Within binary-encounter-Bethe (BEB) theory on Hartree-Fock orbitals with an ωB97M-V threshold, gaseous SiH3(CH2tBu) (name: (neopentyl)silane) (remark: not checked against measurements) is found to have a Maxwellian electron-impact ionization rate coefficient at T_e = 2 eV of 2.4e-16 m³/s, a Maxwellian electron-impact ionization rate coefficient at T_e = 3 eV of 2.5e-15 m³/s, a Maxwellian electron-impact ionization rate coefficient at T_e = 5 eV of 1.9e-14 m³/s and a Maxwellian electron-impact ionization rate coefficient at T_e = 10 eV of 1.1e-13 m³/s. A surface In atom (bonded to 4 O, and to C of the adsorbate; 1.3 Å below the adsorbate-free surface's top heavy atom) beside intact adsorbed MgCp2 on a-InGaZnO4 (6.9 OH/nm²) (surface coverage 0.86 nm⁻²) was studied in HSE06 ΔSCF on r2SCAN+rVV10 geometries (remark: its lab check passed, but had no case like this; one small patch, and a learned potential made the glass; the surface is metastable, as it has a lower form; partly dissociated, with a bond stretched by over 18%; a bond of the surface opens), where its ΔBE(In 3d5/2) vs. the substrate peak equals 0.36 eV. The reaction Hf(OtBu)4 → Hf(OtBu)3* + OtBu* (Hf(OtBu)4 = tetrakis(tert-butoxo)hafnium) at a full inhibitor layer of pyridine (bound by pyridine → pyridine*; 2.5 per nm²) on clean ruthenium (0001) surface (1.57 nm² periodic slab, gas held at 10 Pa) was studied in transition-state theory on optB88-vdW//r2SCAN+rVV10 (remark: not checked against measurements; the inhibitors move aside, over an unknown barrier; with estimated vibrations), where its common logarithm of the forward reaction rate coefficient (per second, from the adsorbed state) at 250 °C equals -9.6. AlH2(a) → AlH(a) + H(a) on the Cu(111) facet was studied in harmonic transition-state theory on r2SCAN+rVV10//rev-vdW-DF2 (remark: the same calculation in rev-vdW-DF2 missed its lab check on barriers), where its log10(k_1/s⁻¹), forward step, T = 200 °C equals 12.7, its log10(k_1/s⁻¹), forward step, T = 300 °C equals 12.7, its log10(k_1/s⁻¹), forward step, T = 400 °C equals 12.8 and its log10 of the reverse reaction rate per site in s⁻¹ at unit coverages and 300 °C equals 11.3.